Computed values

low-density a-InGaZnO4 model with ρ = 5.24 g·cm⁻³, In atom (bonded to 5 O at 2.08 to 2.30 Å), quenched, defect-free, sample ID 5 by HSE06 on r2SCAN geometries (remark: such values missed their lab check, which had only other elements; a learned potential made the glass) => quadrupole coupling C_Q of ¹¹⁵In -205 MHz